crystal, system, theory, remark, l = 0 component of the spin population in the atom's PAW augmentation sphere [electrons], l = 1 projected spin population in the atom's PAW augmentation sphere [electrons], d-projected spin population within the atomic PAW sphere [electrons]
"a-InGaZnO₄ (low density, 5.53 g/cc)", "In atom (neighbours O at 2.07, 2.13, 2.13, 2.14 and 2.20 Å; nearest metal In at 3.21 Å; 2.72 Å from the defect) at an O vacancy holding one H (charge 0; as H on metal; the missing O was bonded to 4 In; nearest metals In at 2.1 Å, In at 2.2 Å, In at 2.6 Å, In at 2.7 Å and Ga at 3.6 Å)", LAK on r2SCAN geometries, a learned potential made the glass; this form is never the stable one in HSE06, -0.001, -0.001, 0.000